Computed values

Ti2Ni2Ga [P4/mbm], neutral Ga-on-Ti antisite, 30-atom cell, from the pure elements; rMS-RPBEl (remark: doubtful: it includes the strain energy of another functional's geometry); E_f: 0.7 eV
Ag2 Cu1 [C2/m], In_Ag defect (site 3 of 3), substituted fraction x = 1/24; GGA-PBEsol; near-Fermi-level density of states (DOS, window half-width ≈ 0.4 eV): 0.278 states/eV per atom
Si8SeS3 [Cm]; HSE06; computed bandgap energy: 0.7 eV
Au1 Ta2 [P4/nmm]; GGA-PBEsol; volume: 17 Å3/atom
Cs1 S1 [P-62m]; r²SCAN; heat of formation: -1.1 eV/atom
Mo3 Nb1 Se4 Te4 [P3m1], vanadium dopant on a Mo site (next to 6 Se), substituted fraction x = 1/9; r²SCAN (remark: doubtful: it includes the strain energy of another functional's geometry); substitutional energy: -0.1 eV
Mg2 Pb5 Se7 [P-1], neutral V_Se defect (site 1 of 4), supercell of 28 atoms; r²SCAN; computed widest gap in the density of states around EF: 0.648 eV; computed E_gap (HOMO-LUMO): 0.648 eV
CrB-type TaB, Cl_B defect, 7.14% Cl doping; r²SCAN; a: 3.294 angstrom; lattice constant b: 8.900 angstrom; unit-cell parameter c: 3.183 angstrom; mean dopant-site bond length (CN = 2): 2.290 angstrom; ΔV/V (per-atom volumes): 3.643 %
Ca1 O6 Sr5 [C2/m]; vdW-DF-C09 (remark: doubtful: it includes the strain energy of another functional's geometry); heat of formation: -3.3 eV/atom
NiAl2 [I4/mmm], (100) surface, 8.0 Å film; GGA-PBEsol; γ_surf: 1.7 J/m2
Ni4 O8 Sr1 [R-3m]; HSE06; near-Fermi-level density of states (DOS, window half-width ≈ 0.4 eV): 0.001 states/eV per atom; maximum site-projected spin moment: 1.729 Bohr magnetons
Ga1 Ir4 Y4 [C2/m], neutral Ga_Ir defect (10-fold site), 27-site supercell, all Δμ = 0 relative to the elemental phases; SevenNet-l3i5 (machine-learned potential); E_f: 0.8 eV
Al1 N6 Sc4 Y1 [C2/m]; GGA-PBEsol; Voigt–Reuss–Hill shear modulus: 149.0 GPa; Young's modulus E in the Hill approximation: 358.8 GPa; Hill-averaged Poisson ratio: 0.204; vL (polycrystal): 9.294 km/s; polycrystalline shear wave velocity: 5.669 km/s; θD from elastic constants: 829.9 K
Na4AgI5 [R-3m], neutral Na vacancy (site 2 of 2), 30-atom cell, from the pure elements; r2SCAN+rVV10 (remark: doubtful: it includes the strain energy of another functional's geometry); E_f: 3.6 eV
Ba2SrAg [Pnma], (100) surface, 8.5 Å film; r²SCAN; workfunction: 2.2 eV
Sc4 Zr5(110) surface [I4/mmm], slab thickness = 13.5 Å; r²SCAN; near-Fermi-level density of states (DOS, window half-width ≈ 0.2 eV): 1.416 states/eV per atom
Ca4 Sn1 Zn3 [R-3m]; r2SCAN+SOC (remark: doubtful: it includes the strain energy of another functional's geometry); heat of formation: -0.4 eV/atom
Pt1 Se4 Te1, neutral V_Se defect (next to 2 Pt and 1 Te) in a sheet, supercell of 36 atoms; HSEsol (remark: doubtful); valence band maximum below the vacuum level: 5.5 eV
Hf2RhAl3 [R-3m], Fe substituting for Rh, 1 in 4; PET-OMat-S (machine-learned potential); substitutional energy: 1.4 eV
Pt4 S3 Se5, N_Se defect (site 4 of 5) in a sheet, 10% N doping; GGA-PBEsol (remark: doubtful); workfunction: 5.1 eV
K2GeF6 [P-3m1]; SevenNet-0 (machine-learned potential); Voigt–Reuss–Hill shear modulus: 10.15 GPa; Young's modulus E in the Hill approximation: 26.98 GPa; elastic stiffness coefficient c11: 57.94 GPa; elastic stiffness coefficient c12: 21.03 GPa; elastic stiffness coefficient c13: 12.75 GPa; elastic stiffness coefficient c33: 36.54 GPa
Nb1 S2 Se6 W3 [Imm2], neutral Se_W defect (next to 4 S and 2 Se), supercell of 24 atoms; r2SCAN+D3(BJ); near-Fermi-level density of states (DOS, window half-width ≈ 0.4 eV): 0.201 states/eV per atom
SnHgSe2 [R3m]; HISS; computed bandgap energy: 0.8 eV
B2 UAs, Pb_As defect, substituted fraction x = 1/16; LDA; near-Fermi-level density of states (DOS, window half-width ≈ 0.4 eV): 2.576 states/eV per atom; spin polarisation near the Fermi level: 64.33 %; net spin magnetization integrated over the cell: 37.02 Bohr magnetons; maximum site-projected spin moment: 1.979 Bohr magnetons
Ag7 Al1 [Fm-3m], neutral V_Al defect, supercell of 32 atoms; r²SCAN; near-Fermi-level density of states (DOS, window half-width ≈ 0.4 eV): 0.259 states/eV per atom
Pt3 S2 Se2 Te2 [C2/m]; BEEF-vdW; near-Fermi-level density of states (DOS, window half-width ≈ 0.2 eV): 0.246 states/eV per atom
S2 Y1(001) surface [P2_1/c], slab thickness = 11.6 Å; PET-MAD-S 1.6 (machine-learned potential); γ_surf: 0.8 J/m2
Ir1 Nb4 Pd3 Si4 [Pm], Ge_Si defect (site 4 of 4), substituted fraction x = 1/8; GGA-PBEsol; substitutional energy: 0.8 eV
CsHS2O7 [P-1], (010) surface, 7.6 Å film; r²SCAN; γ_surf: 0.1 J/m2
Ca2Ir2GeSi [P4mm], neutral Ir vacancy, 24-atom cell, from the pure elements; HSE06 (remark: doubtful: it includes the strain energy of another functional's geometry); E_f: 2.2 eV
SrMgCu2Si2 [P-3m1], neutral H interstitial, 24-atom cell, from the pure elements; r²SCAN; E_f: -0.3 eV
Ag1 Au1 Cl4, 2D sheet; GGA-PBEsol; conduction band minimum below the vacuum level: 5.7 eV